Simulation summary

r2SCAN gives O vacancy with 2 added H atoms near the amorphous HfO<sub>2</sub>/amorphous InGa<sub>3</sub>Zn<sub>2</sub>O<sub>8</sub> interface (6.3 Å into the amorphous InGa3Zn2O8 from interface 1) (remark: one site in one model; the passivant doesn't stay bonded at the defect; a nearby site is lower; a lower state of another sort isn't counted; not checked against measurements) an E<sub>b</sub> (positive = bound) vs. 2 isolated interstitial H atoms 4.9 Å into a-InGa<sub>3</sub>Zn<sub>2</sub>O<sub>8</sub>, E<sub>F</sub> at the CBM of a-InGa<sub>3</sub>Zn<sub>2</sub>O<sub>8</sub> of -0.90 eV.